According to optB88-vdW, Sr6N2BiAs (Fm-3m) (remark: doubtful: the gap is so narrow that the bands may be inverted) has an average electron effective mass of 0.18 m0.

According to HSE12, CaCd2S3 (C2/m) (remark: doubtful) has an average electron effective mass of 0.41 m0.

At the mBJ level, MgGa₂GeN₄ (Pmm2) shows an average electron effective mass of 0.26 m0.

According to GLLB-SC, Mg2CdHgTe4 (I-4) (-1.5% biaxial strain in the (001) plane) has an average electron effective mass of 0.16 m0.

At the SCAN level, InAl₄As₄Sb (R3m) (-1% (0001) biaxial strain) (remark: doubtful) shows an average electron effective mass of 0.10 m0.

At the PBEsol+D3 level, LaFCl₂ (R3m) (+1% uniaxial strain parallel to [11̄00]) (remark: doubtful: it relaxed to a cell whose proportions differ from the given one's by over 8%) shows an average electron effective mass of 7.89 m0.

At the PBEsol level, Sn₂OF₂ (P4₂/nmc) shows an average electron effective mass of 0.47 m0.

At the LDA level, LiSbSe2 (R-3m) shows an average electron effective mass of 0.17 m0.